Q: What does r2SCAN on HSE06 geometries give for gallium-site technetium in monoclinic InGaZnO4 (P2/m, monoclinic) (Ga and Zn ordered in rows, charge +2, spin 1, about Cs symmetry, nucleus: In with 6 O at 2.13 to 2.26 Å, 3.67 Å from the atom with the most spin, mean of 2 alike) (remark: the isotropic part lacks core polarization)?
A: The A_iso(¹¹⁵In) is 24.3 MHz and the b(¹¹⁵In) (A∥ = a + 2b) is 2.00 MHz.

Q: What does DD-PBE0 on HSE06 geometries give for a nitrogen interstitial defect in bixbyite In2O3 (charge +1, spin 1, about C1 symmetry, nucleus: In with 6 O at 2.07 to 2.25 Å, 2.94 Å from the atom with the most spin) (remark: the isotropic part lacks core polarization)?
A: The A_iso(¹¹⁵In) is 25.2 MHz and the b(¹¹⁵In) (A∥ = a + 2b) is 5.71 MHz.